{"formula": "Pd3Zn8", "sg": "C2/m, No. 12", "xc": "PBEsol", "Pd-site bond length averaged over the 12 nearest neighbours [angstrom]": 2.691}